Co₃NiSi₈ [Pm-3m] by GFN1-xTB (tight binding) → VRH shear modulus G 35.14 GPa, Young's modulus (Voigt–Reuss–Hill average) 97.55 GPa, alloy formation enthalpy from the Fm-3m parent compounds NiSi₂ and CoSi₂ -7.524 meV/atom
Al₂AsIn₅P₆ [Imm2] by GFN1-xTB (tight binding) → VRH shear modulus G 24.40 GPa, Young's modulus (Voigt–Reuss–Hill average) 65.35 GPa